- PuCm6O12 [R-3, No. 148]: r2SCAN plutonium site moment 2.90 μ_B, magnetic moment per Cm site 6.24 μ_B
- Ti2CrCu [P4/mmm, No. 123]: r2SCAN titanium site moment -0.49 μ_B, chromium site moment 2.09 μ_B, copper site moment -0.04 μ_B
- FeCoAl2 [P4/mmm]: r2SCAN iron site moment 1.74 μ_B, cobalt site moment -0.87 μ_B
- FeCoPdPt [I-4m2, No. 119]: r2SCAN iron site moment 3.37 μ_B, cobalt site moment 2.13 μ_B, palladium site moment 0.37 μ_B, platinum site moment 0.44 μ_B
- C12H12Ag2CoN8 [P-42_1c, No. 114]: r2SCAN+rVV10 cobalt site moment 2.38 μ_B
- CuMnPu2O8 [Cmmm]: r2SCAN copper site moment -0.68 μ_B, manganese site moment 3.05 μ_B, plutonium site moment 2.56 μ_B
- K3Ce3TiS8 [R-3m, No. 166]: r2SCAN+rVV10 cerium site moment 0.94 μ_B, titanium site moment 0.13 μ_B
- Ce3AlTiS7 [P63]: r2SCAN cerium site moment 1.06 μ_B, titanium site moment 1.16 μ_B
- Zr4CrBi2 [I4/mcm, No. 140]: r2SCAN zirconium site moment 0.27 μ_B, chromium site moment -1.87 μ_B, bismuth site moment -0.04 μ_B
- V5Mn4Rh [P4/mmm, No. 123]: r2SCAN rhodium site moment -0.07 μ_B
- AgCuPdF6 [P4_2nm, No. 102]: r2SCAN silver site moment 0.23 μ_B, copper site moment 0.93 μ_B, palladium site moment -1.18 μ_B
- PuTiCl6 [C2/m, No. 12]: r2SCAN+U+rVV10 plutonium site moment 4.72 μ_B, titanium site moment 0.84 μ_B
- La2PuS5 [Pnma]: r2SCAN plutonium site moment 4.01 μ_B
- Fe2CoGe [P4/mmm, No. 123]: r2SCAN iron site moment 2.88 μ_B, cobalt site moment 1.81 μ_B, germanium site moment -0.08 μ_B
- MoCoSi [Pnma]: r2SCAN molybdenum site moment 0.26 μ_B, cobalt site moment 0.66 μ_B
- Sr2CoRhO6 [C2/m]: r2SCAN+U cobalt site moment 2.89 μ_B, rhodium site moment 1.04 μ_B
- V4SiTe8 [F-43m]: r2SCAN+rVV10 vanadium site moment 2.01 μ_B, silicon site moment 0.05 μ_B
- RbNiCrCl6 [P312, No. 149]: r2SCAN+U+rVV10 nickel site moment -1.67 μ_B, chromium site moment 2.74 μ_B, chlorine site moment -0.06 μ_B
- Fr2CoF6 [Fm-3m]: r2SCAN+U cobalt site moment 0.91 μ_B
- C8H14N4NiO8 [C2/c, No. 15]: r2SCAN+rVV10 nickel site moment 1.67 μ_B
- Y7IrS5 [Cmc2_1, No. 36]: r2SCAN iridium site moment 0.03 μ_B
- NbTe2 (niobium ditelluride) [P6_3/mmc, No. 194]: r2SCAN+rVV10 niobium site moment 0.63 μ_B
- K3PuV2O8 [C2/m]: r2SCAN+U plutonium site moment 4.37 μ_B, vanadium site moment 0.04 μ_B
- Li2CeUS4 [P2/m, No. 10]: r2SCAN cerium site moment 1.05 μ_B, uranium site moment 2.49 μ_B